Q: What does DFT (LDA) give for CdMn2SnO6 (R3) (in the ZnMn2SnO6 lattice)?
A: The largest local spin magnetic moment μ_spin is 3.985 μ_B.

Task: estimate the DFT-r2SCAN result for CsVS2 (C2/c).
Answer: largest local spin magnetic moment μ_spin 0.000 μ_B

Q: What does PBEsol+SOC give for MgVI4 (R-3m)?
A: The largest local spin magnetic moment μ_spin is 2.644 μ_B and the max. abs. orbital moment on a single atom is 0.026 μ_B.

Task: estimate the LDA+SOC result for La6IrO12 (R-3) (+2.4% uniaxial deformation along [0001]).
Answer: largest local spin magnetic moment μ_spin 1.179 μ_B and max. abs. orbital moment on a single atom 0.158 μ_B

Task: estimate the PBEsol+SOC result for Cs2RuBr6 (Fm-3m).
Answer: largest local spin magnetic moment μ_spin 1.366 μ_B and max. abs. orbital moment on a single atom 0.296 μ_B

Q: What does DFT-HSE06 give for Pr2Sn2O5S2 (I4/mmm) (in the Pr2Ti2O5S2 lattice)?
A: The largest local spin magnetic moment μ_spin is 1.919 μ_B.

Task: estimate the DFT-HSE06 result for ordered EuS0.25Te0.75 (C2/m).
Answer: largest local spin magnetic moment μ_spin 6.962 μ_B

Q: What does optPBE-vdW give for RbCrF6 (R-3) (under biaxial strain of -3.6% in the (0001) plane)?
A: The largest local spin magnetic moment μ_spin is 0.990 μ_B, the E_strained − E_unstrained is 9.662 meV/atom and the average of the two in-plane principal stresses (tension taken as positive) is -2.477 GPa.

Q: What does DFT-HSE06 give for PbRuTeO6 (P312) (under biaxial strain of +2% in the (0001) plane)?
A: The largest local spin magnetic moment μ_spin is 1.338 μ_B, the E_strained − E_unstrained is 10.51 meV/atom and the average of the two in-plane principal stresses (tension taken as positive) is 5.833 GPa.

Task: estimate the DFT-r2SCAN result for NaErO2 (I41/amd).
Answer: largest local spin magnetic moment μ_spin 2.969 μ_B

Q: What does r2SCAN+rVV10 give for NiSiO3 (R-3) (in the NiGeO3 lattice)?
A: The largest local spin magnetic moment μ_spin is 1.698 μ_B.

Q: What does DFT-r2SCAN give for Mg2Sc2MoWO8 (C2/m) (at 10 GPa) (remark: not the ground state)?
A: The largest local spin magnetic moment μ_spin is 1.457 μ_B.

Q: What does DFT-r2SCAN give for CrAlH6 (R-3)?
A: The largest local spin magnetic moment μ_spin is 2.358 μ_B.

Q: What does DFT-PBEsol give for TiAgF6 (P-1) (under biaxial strain of +1% in the (001) plane)?
A: The largest local spin magnetic moment μ_spin is 0.593 μ_B, the E_strained − E_unstrained is 0.135 meV/atom and the average of the two in-plane principal stresses (tension taken as positive) is 0.141 GPa.

Task: estimate the r2SCAN+D3(BJ)-ATM result for Sc3VO4Br4 (Fmm2) (at a pressure of 6 GPa).
Answer: largest local spin magnetic moment μ_spin 1.613 μ_B

Task: estimate the TASK result for NiCr2SnO6 (R3).
Answer: largest local spin magnetic moment μ_spin 3.108 μ_B